Simulation summary

With r2SCAN, we obtain for the (11-2) surface of Mg16Sn8Ge8P31N [P1] (remark: perhaps lowered by a distortion) a surface energy of 0.9 J/m². With r²SCAN+rVV10, we obtain for the Pd₄La₃ (022̄1) surface [R3̄] a surface energy of 1.3 J/m². Calculations on the AuAgSe (110) surface [C2/m] with r2SCAN (remark: perhaps lowered by a distortion) yield a surface energy of 0.5 J/m². With r2SCAN, we obtain for the Nb₅S₄ (310) surface [I4/m] a surface energy of 1.1 J/m². Calculations on the InMg₂AgSe₄ (100) surface [Pmn2₁] with r2SCAN yield a surface energy of 0.4 J/m². Calculations on the orthorhombic yttrium orthoferrite (100) surface [Pnma] with r²SCAN+U yield a surface energy of 1.4 J/m². Calculations on the Ni₅ThSi₃ (001) surface [Cmcm] (NM calculation) with r2SCAN yield a surface energy of 2.1 J/m². With r2SCAN, we obtain for the ordered Mg₀.₁₂₅Zn₀.₈₇₅SnAs₂ (114) surface [I4̄] a surface energy of 0.7 J/m². With r2SCAN, we obtain for the Ni₅CoY₂ (0001) surface [R3m] a surface energy of 1.6 J/m². With r2SCAN, we obtain for the SnPdEr (101̄1) surface [P6̄2m] a surface energy of 1.3 J/m². With r²SCAN+rVV10, we obtain for the (110) surface of Zr3Si [P42/n] a surface energy of 2.0 J/m². Calculations on the chalcopyrite zinc tin arsenide (001) surface with r²SCAN+rVV10 yield a surface energy of 0.9 J/m². Calculations on the ordered Hg₀.₂₅Zn₀.₇₅Se (230) surface [Pmn2₁] with r²SCAN+rVV10 yield a surface energy of 0.4 J/m². Calculations on the CaNiS₂O₈ (201) surface [C2/m] with r²SCAN+U yield a surface energy of 0.5 J/m². Calculations on the (001) surface of SrMg4Ag [Cmcm] with r2SCAN yield a surface energy of 0.7 J/m². With r2SCAN, we obtain for the TaSi₁₅C₁₆ (121) surface [Cm] a surface energy of 2.3 J/m².